ωB97X-D3(BJ) predicts that the protonolysis channel of the gas-phase HfCl4 + CH3C(O)OH reaction leading to Hf(CH3C(O)O)Cl3 + HCl has a Hf-Cl distance (reacting bond in the first reactant) of 2.31 Å, a Hf-Cl Mayer bond order (reacting bond in the first reactant) of 1.17, a Hirshfeld charge on the Hf in the first reactant of 0.66 e, a H-O distance (reacting bond in the second reactant) of 0.97 Å and a H-O Mayer bond order (reacting bond in the second reactant) of 0.95.
ωB97X-D3(BJ) predicts that the product complex of the gas-phase protolysis HfH2Cl2 + H2 → HfH3Cl + HCl (singlet) has a Hf-Cl distance (bond that the reaction breaks) of 2.78 Å, a Hf-Cl Mayer bond order (bond that the reaction breaks) of 0.30, a H-H distance (bond that the reaction breaks) of 3.07 Å, a H-H Mayer bond order (bond that the reaction breaks) of 0.00, a Hf-H distance (bond that the reaction forms) of 1.85 Å and a Hf-H Mayer bond order (bond that the reaction forms) of 0.97.
ωB97X-D3(BJ) predicts that the gas-phase conversion of Hf(CH3O)Cl3 to Hf(CH3O)2Cl2 via protonolysis by CH3OH with release of HCl has a Hf-Cl distance (reacting bond in the first reactant) of 2.34 Å, a Hf-Cl Mayer bond order (reacting bond in the first reactant) of 1.09, a Hirshfeld charge on the Hf in the first reactant of 0.71 e, a H-O distance (reacting bond in the second reactant) of 0.96 Å and a H-O Mayer bond order (reacting bond in the second reactant) of 0.98.